{"formula": "cubic Cr2Ni", "sg": "Fd-3m", "case": "constrained to the Cr2Ir lattice", "xc": "DFT-PBEsol", "magnetic moment [μB/atom]": 0.0}
{"formula": "Nb2GaC MAX phase", "xc": "DFT-r2SCAN", "density [g/cm³]": 7.690, "mean distance to the nearest neighbour [Å]": 2.345, "lattice constant a [Å]": 3.138, "lattice constant c [Å]": 13.55, "shortest distance from Ga to another atom [Å]": 2.823, "measured": "density = 7.73 g/cm³ (theoretical density from lattice parameters), a = 3.131 Å (Cr2AlC type)"}
{"formula": "cubic AlGa2", "sg": "Fd-3m", "xc": "DFT-HSE06", "remark": "doubtful: it includes the strain energy of another functional's geometry", "formation energy [eV/atom]": 0.2}
{"formula": "zincblende GaSb", "sg": "F-43m", "case": "(111) biaxial strain, ε = +2.4%", "xc": "DFT-r2SCAN", "energy relative to the unstrained cell [meV/atom]": 12.03, "mean in-plane stress, positive in tension [GPa]": 2.639}